{"compound": "Bi2SeTe2", "system": "nanosheet", "method": "PBEsol", "formation energy [eV/atom]": -0.33}
{"compound": "WNi3GeSi3", "space_group": "Pm", "method": "PBEsol", "formation energy [eV/atom]": -0.32}
{"compound": "Cr3Te4", "system": "sheet", "method": "PET-OMat-S (machine-learned potential)", "formation energy [eV/atom]": -0.09}
{"compound": "CuZnTlSb2", "space_group": "Pmmm", "method": "PET-MAD-S 1.6 (machine-learned potential)", "formation energy [eV/atom]": 0.14}
{"compound": "Ta8C3N5", "space_group": "Pmmm, no. 47", "system": "Pmmm ordering, 54% unlike pairs", "method": "MACE-MPA-0 (machine-learned potential)", "formation energy [eV/atom]": -0.82}
{"compound": "WMoS4", "space_group": "Pm, no. 6", "method": "PBE+D3(BJ)", "formation energy [eV/atom]": -0.81}
{"compound": "Ge2N2O", "space_group": "Cmc21", "method": "PW91", "remark": "doubtful: it includes the strain energy of another functional's geometry", "formation energy [eV/atom]": -0.56}
{"compound": "PdAgCoIn", "space_group": "P3m1, no. 156", "method": "PET-OMat-S (machine-learned potential)", "formation energy [eV/atom]": 0.16}